According to LAK on r2SCAN geometries, 3C-SiC (F-43m) with As on 6.25% of the C sites (3.0×10²¹ cm⁻³) (periodic array of neutral dopants, at the undoped r2SCAN lattice, no spin-orbit coupling) (remark: not checked against measurements) has a dopant scattering potential for electrons (rms matrix element times cell volume, between states 1.44 Å⁻¹ apart and 0.00 eV from the band edge) of 110 eV Å³.
At the ωB97M-V//r2SCAN+rVV10 level, the reaction Ru(acac)2(CO)2 → Ru(acac)(CO)2* + acac* (Ru(acac)2(CO)2 = bis(acetylacetonato)dicarbonylruthenium) on amorphous Ta₂O₅ with 4.7 OH per 100 Å² of surface (supercell area of 1.27 nm²) (remark: not checked against measurements; one patch of a glass that a learned potential made; the slab has a lower form) shows a reaction energy (from the separated reactants to the adsorbed products, with the surface annealed) of -0.44 eV.
At the r2SCAN+rVV10 level, the reaction Hf(OiPr)4 → C12H27HfO4* + H* (by C-H scission; Hf(OiPr)4 = tetraisopropoxohafnium) at a full inhibitor layer of aniline (bound by aniline → C6H6N* + ½ H2; 2.0 per nm²) on clean (110) facet of W (supercell area of 1.48 nm²) shows a reacting C-H distance at the transition state of 1.39 Å, a reacting H-W distance at the transition state of 1.83 Å and a reacting C-W distance at the transition state of 2.52 Å.
According to ωB97M-V/SMD//B3LYP-D4, Si-Si bond cleavage in Si(SiH₃)(OH)₂-SiH₃ (a cluster model of silicon) by HF₂⁻ in aqueous solution (explicit solvation by 3 further H2O, 1 mol dm⁻³ etchant, by an associative mechanism) (remark: this method missed its lab check) has a Gibbs energy barrier at 25 °C (largest rise from the reactants or any minimum reached first) of 46.8 kJ/mol, a log10 of the Eyring rate per bond in s⁻¹ (25 °C, 1 mol/L of etchant) of 4.6 and a log10 of the second-order Eyring rate constant per bond in L mol⁻¹ s⁻¹ (25 °C, dilute limit) of 4.6.
According to HSE06, a regular Si-Si bond near the interface of SiO2 on Si(001) (model 3) (1.6 Å into the Si from interface 1, total charge +1, reaction: Si-H-Si → Si-Si + H on a nearby anion) (remark: one path at one site in one model; not checked against measurements) has a forward barrier of 1.46 eV.
At the r2SCAN level, an H atom (neighbours Zn at 1.71 Å (which has 4 O), Zn at 1.75 Å (3 O); nearest O at 2.42 and 2.52 Å) at interstitial H (charge 0; as H on metal; nearest metals Zn at 1.7 Å, Zn at 1.7 Å, Zn at 2.4 Å, Ga at 3.0 Å and Ga at 3.3 Å) in amorphous Ga-Zn-O with Ga:Zn = 1:5 (remark: a learned potential made the glass; this form is never the stable one in HSE06) shows an isotropic ¹H hyperfine coupling of 567 MHz, a principal ¹H hyperfine value (smallest in size) of 565 MHz, a principal ¹H hyperfine value (middle in size) of 566 MHz and a principal ¹H hyperfine value (largest in size) of 570 MHz.
According to DD-PBE0 on HSE06 geometries, a F interstitial defect neighboring a F interstitial defect (Fᵢ–Fᵢ) in alpha-quartz SiO₂ (charge -1, spin 1/2, about C1 symmetry, nucleus: O with 2 Si at 1.66 to 1.85 Å, with the most spin) (remark: this charge is never the stable one; HSE06, which gave the structure, may spread the hole too far) has an isotropic ¹⁷O hyperfine coupling a of -71.7 MHz, an axial ¹⁷O hyperfine coupling b (A∥ = a + 2b) of -106 MHz and a net spin on the atom (in its Voronoi cell) of 0.666 electrons.
According to PBEsol, CaZrO₃ crystallized in a perovskite lattice ((001) film coherently strained by -2% in plane, P21/m, pseudocubic frame with a ≤ b, monodomain at 0 K and fixed strain) (remark: not checked against measurements) has a permittivity between fields of ±1 MV/cm (normal to the film) of 38.6, a polarization induced by 1 MV/cm (normal to the film) of 3.33 μC/cm² and an energy density stored at 1 MV/cm (normal to the film) of 1.65 J/cm³.
According to RPBE-D3//r2SCAN+rVV10, AlMe2Cl adsorbed on amorphous Si2N2O with 1.7 NH2, 3.4 OH and 3.4 NH per nm² (molecular adsorption, coverage 0.85 nm⁻²) (remark: not checked against measurements; one small patch, and a learned potential made the glass; counts from the monomer, though the vapour can be largely dimers; the surface is metastable, as it has a lower form) has an adsorption energy (negative if bound) of -1.35 eV.
At the B3LYP-D4/C-PCM level, the second transition state in the aqueous cleavage of the Si-O bond of SiF3-OSi(OH)3 (a cluster model of SiO2) by HF2⁻ (3 further explicit waters, etchant at 1 mol/L, associative path; at this point: Si-F forms and H transfer) shows a Si-O distance (bond to the leaving group) of 1.684 Å, a magnitude of the imaginary frequency of 40 cm-1, a Si-F distance (forming bond) of 2.598 Å and an angle between the forming bond and the bond to the leaving group of 81 degrees.
According to r2SCAN+rVV10, P42/nmc tetragonal HfO₂, Al on 6.25% of cation sites, compensating O vacancies on 1.56% of O sites (+1% biaxial strain relative to the polar phase's (111) plane, lowest-energy orientation for this phase, one Hf₃₀Al₂O₆₃ SQS cell) (remark: the tetragonal cell is distorted, and is tetragonal only on average) has an effective coordination number of Al of 4.0, a mean bond length of Al of 1.803 Å, an effective coordination number of Hf of 6.4, a mean bond length of Hf of 2.129 Å, an effective coordination number of O of 3.1 and a mean bond length of O of 2.102 Å.
According to r2SCAN-D4//ωB97X-D3(BJ), gaseous SnCpCl3 (name: trichloro(cyclopentadienyl)tin) (remark: not checked against measurements) has a vertical ionization energy of 8.80 eV, an adiabatic ionization energy of 8.35 eV, a vertical electron affinity of 0.93 eV, an adiabatic electron affinity of 2.24 eV and an anion vertical detachment energy of 3.34 eV.
At the PBE0-D3(BJ)/SMD//B3LYP-D4 with no outer waters and a literature proton hydration energy level, [VO(OH)(H₂O)₄]2+ = [VO₂(H₂O)₄]+ + H+ (aqueous) (remark: the same calculation in ωB97M-V/SMD missed its lab check; the method's mean absolute error on like measurements is 4.1 log units) shows a pKa at 25 °C of -9.6.
According to DD-PBE0, fluorine substituting for oxygen in amorphous indium gallium oxide with In:Ga = 1:2 (on O site, pre-defect bond distances to Ga/In/In = 1.78/2.05/2.12 Å, EC − EF = 0, w.r.t. ½F₂ and ½O₂) (remark: a learned potential made the glass; not checked against measurements; one site in one model) has a formation energy (charge +1) of -0.10 eV.
At the r2SCAN+rVV10//rev-vdW-DF2 level, SiH₂Br* on Si-terminated C54-TiSi₂(111) (remark: the same calculation in rev-vdW-DF2 missed its lab check) shows a formation energy (against SiH4(g), HBr(g) and H2(g)) of -1.40 eV.
At the ωB97M-V/SMD//B3LYP-D4 level, aqueous Si–C hydrolysis by H2O in SiC or SiCO modeled as a Si(OH)₃-CH₂SiH₃ cluster (pure water, 3 explicit water molecules added, via the associative pathway) (remark: this method missed its lab check; in ωB97M-V/SMD it lies below a neighboring minimum, so is no barrier from that side) shows a Gibbs energy of the first transition state relative to the separated reactants (Si-O forms and 2 H transfers, 25 °C) of 109.5 kJ/mol.
According to ωB97M-V//ωB97X-D3(BJ), cleavage of the OF–F bond in gas-phase OF₂ (remark: not checked against measurements) has a bond dissociation energy at 0 K of 1.65 eV.
At the r2SCAN-D4//ωB97X-D3(BJ) level, gaseous HNSi (name: iminosilylene) shows an adiabatic ionization energy of 10.15 eV.
At the r2SCAN+rVV10 level, the band of the antisymmetric Mo-F stretch of F bonded to Mo (mixed with the bend of OH bonded to two Al; the higher in wavenumber of 2 such; one mode per cell) at the reacting site after the step O-H* + MoF6 → O-MoF5* + HF on hydroxylated (0001) surface of α-Al₂O₃ at a bridging OH coverage of 15.3 nm⁻² (simulation cell of 1.4 nm²) (remark: the product may have lower forms) shows a mean length of the stretching bonds of 1.878 Å and a Cartesian force constant between the bond's two atoms (along the bond) of 19.5 eV/Å².
At the detailed balance with unit sticking on rev-vdW-DF2 level, CH2CCHCCH adsorbed on Si-terminated PtSi(011) (axes b < a < c) (remark: this method missed its lab check on binding energies) shows a log10 of the desorption rate constant in s⁻¹ (200 °C) of -15.5, a log10 of the desorption rate constant in s⁻¹ (300 °C) of -9.6 and a log10 of the desorption rate constant in s⁻¹ (400 °C) of -5.4.
At the rev-vdW-DF2 level, N out-diffusion at the Rh(111) surface (initial state: most stable site 2.15–4.3 Å deep, final state: most stable subsurface site down to 2.15 Å, moving atom: the most weakly adsorbed of 6 N per cell (10.6 nm⁻²), others remain adsorbed) (remark: not checked against measurements) shows an overall barrier (without zero-point energy) of 1.16 eV, a zero-point correction to the barrier of 0 eV and a rate prefactor (300 °C) of 5.8e+12 s⁻¹.
According to rev-vdW-DF2, the reaction HCOOH* → COOH* + H* on Mo(110) precovered with 6.2 O per nm² (1.12 nm² cell) (remark: this method missed its lab check on clean surfaces' barriers; the barrier may be too high, as the path starts above the reactants' lowest state; the layer rearranges into a higher form than its reference, and a lower one may exist) has a reverse activation barrier from the separately adsorbed products of 0.85 eV and an energy of the transition state less that on the clean surface, both relative to the gas of 0.43 eV.
According to ωB97M-V without VV10//ωB97X-D3(BJ), gaseous MoBr2(CO)4 (name: dibromotetracarbonylmolybdenum) has a dipole moment of 0.00 D.
At the transition-state theory on HSE06-D3(BJ)//r2SCAN+rVV10 level, the reaction SiH2Cl2(g) → SiH2Cl* + Cl* (dissociative adsorption; SiH2Cl goes to the Ge atom and Cl to the Si atom) at the two atoms of one dimer (bare Ge and bare Si) on H-terminated Ge(001)-(2×1) except at the reaction site (surface supercell of 2.56 nm²) (remark: r2SCAN+rVV10 missed its lab check on barriers; a barrierless path may exist) shows a log10 of the rate of crossing the barrier in s⁻¹ (from the gas at 1 Torr, per free site, 300 °C) of 3.8, a log10 of the rate of crossing the barrier in s⁻¹ (from the gas at 1 Torr, per free site, 400 °C) of 3.4, a log10 of the rate of crossing the barrier in s⁻¹ (from the gas at 1 Torr, per free site, 500 °C) of 3.2, a log10 of the rate constant of crossing the barrier in s⁻¹ (from the adsorbed state, 300 °C) of 10.8, a log10 of the rate constant of crossing the barrier in s⁻¹ (from the adsorbed state, 400 °C) of 10.9 and a log10 of the rate constant of crossing the barrier in s⁻¹ (from the adsorbed state, 500 °C) of 11.0.
At the harmonic transition-state theory on r2SCAN+rVV10//rev-vdW-DF2 level, the conversion of Zn(C₂H₅)* + H* to Zn* + C₂H₆* over the cobalt (0001) surface (remark: the same calculation in rev-vdW-DF2 missed its lab check on barriers) shows a log10 of the forward rate constant in s⁻¹ (200 °C, per site at unit coverages) of -3.7, a log10 of the forward rate constant in s⁻¹ (300 °C, per site at unit coverages) of -0.7, a log10 of the forward rate constant in s⁻¹ (400 °C, per site at unit coverages) of 1.3 and a log10 of the backward rate constant in s⁻¹ (300 °C, per site at unit coverages) of 0.0.
According to r2SCAN+rVV10, P42/nmc tetragonal HfO₂, Y on 6.25% of cation sites, compensating O vacancies on 1.56% of O sites (+1% biaxial strain relative to the polar phase's (111) plane, lowest-energy orientation for this phase, one Hf₃₀Y₂O₆₃ SQS cell) (remark: not checked against measurements; the tetragonal cell is distorted, and is tetragonal only on average) has a mean optical permittivity of 4.67.
According to PBEsol ΔSCF on r2SCAN+rVV10 geometries, a Cl atom (in Cl2Si; bonded to Si) of reacted SiCl4 (split into Cl2Si (on Ru) and 2 × Cl (on Al and Ru)) on clean RuAl(110) slab (adsorbed at an areal density of 1.00/nm²) (remark: not checked against measurements; other products may be lower) has a core-level Cl 2p3/2 binding-energy shift (relative to Cl bonded to Si in gaseous SiCl4, after adding the adsorbate-free surface's work function) of -2.65 eV.
According to B2GP-PLYP-D3(BJ)//ωB97X-D3(BJ), the gas-phase dissociative ionization e⁻ + Pb(OH) → Pb + OH⁺ + 2 e⁻ (remark: not checked against measurements; an atom's spin-orbit lowering may be too small) has a thermochemical threshold energy at 0 K of 15.80 eV.
At the HSE06 level, a Ru interstitial defect (Ruᵢ) in cubic BN (F4̄3m) (remark: a lower state may be missing; not converged with the cell's size; less sure for a partly filled d or f shell; the host's gap may be too narrow; this method missed its lab check) shows a transition level above valence band (0/-1) of 4.64 eV, a transition level below conduction band (0/-1) of 1.15 eV, a transition level above valence band (-1/-2) of 5.29 eV and a transition level below conduction band (-1/-2) of 0.50 eV.
At the transition-state theory on RPBE//r2SCAN+rVV10 level, the etch step (*Si)2(*SiH)SnF + HF(g) → (*Si)(*SiH)SnF2 + *SiH (HF breaking the Sn-Si back bond; Sn in place of the reacting Si atom) on Si(100)-(2×1):H with one H per dimer atom (in-plane cell area of 1.18 nm²) (remark: r2SCAN+rVV10 missed its lab check on barriers) shows a log10 of the rate of crossing the barrier in s⁻¹ (from the gas at 1 Torr, per free site, 25 °C) of -16.6, a log10 of the rate of crossing the barrier in s⁻¹ (from the gas at 1 Torr, per free site, 250 °C) of -8.1, a log10 of the rate of crossing the barrier in s⁻¹ (from the gas at 1 Torr, per free site, 600 °C) of -3.5, a log10 of the rate constant of crossing the barrier in s⁻¹ (from the adsorbed state, 25 °C) of -10.1 and a log10 of the rate constant of crossing the barrier in s⁻¹ (from the adsorbed state, 250 °C) of -0.2.
According to r2SCAN+rVV10, polar orthorhombic (Pca21) HfO2 with Y on 12.5% of the cation sites and compensating vacancies on 3.12% of the O sites (stress-free, one quasi-random Hf28Y4O62 cell, single domain, axis 1 the long one and 3 along the polarization as counted from fluorite) (remark: not checked against measurements) has an elastic constant C44 of 80 GPa, an elastic constant C55 of 61 GPa and an elastic constant C66 of 106 GPa.
At the r2SCAN level, a Si dangling bond (backed by two Si and one Ge, a model of the Pb1 centre) with added OH near the interface of SiO₂ on Si₀.₇₅Ge₀.₂₅(001) with the in-plane lattice parameter of the Si₀.₇₅Ge₀.₂₅ fixed to that of Si (depth in Si₀.₇₅Ge₀.₂₅ = 1.0 Å, relative to interface 1) (remark: one site in one model; the site was built around H, so may be tight; a lower structure may be missing; not checked against measurements) shows a binding energy (positive if bound) relative to a free OH radical (charge 0 before and after) of 4.31 eV, a binding energy (positive if bound) relative to a free OH radical (Fermi level at the VBM of Si0.75Ge0.25) of 4.31 eV, a binding energy (positive if bound) relative to a free OH radical (Fermi level at mid-gap of Si0.75Ge0.25) of 4.31 eV and a binding energy (positive if bound) relative to a free OH radical (Fermi level at the CBM of Si0.75Ge0.25) of 4.30 eV.